Task: estimate the rev-vdW-DF2 result for adsorbed SiH3 on Ir(111) with preadsorbed Si at 7.8 atoms/nm² (1.03 nm² cell).
Answer: net adsorbate charge (Bader partitioning of the electron density) 0.26 e, change in surface work function after adsorption -0.28 eV and maximum harmonic vibrational wavenumber of the adsorbate 2175 1/cm